| crystal | space group | theory | result |
|---|---|---|---|
| IrPY | I4₁md, #109 | r²SCAN | spectral width of the hyperbolic region 0.00 eV; CIE 1976 a,b chroma 4; CIELAB lightness 75; a* (redness/greenness) -3; b* color value (+ yellow, − blue) 2; smallest eigenvalue of the plasma frequency tensor 2.98 eV |
| chalcopyrite CuGaS₂ | - | an optimally tuned hybrid (PBE-based) | tuned short-range exact-exchange mixing parameter 25.2 %; position variance ⟨r²⟩ − ⟨r⟩² of the tuning Wannier function 3.10 Å² |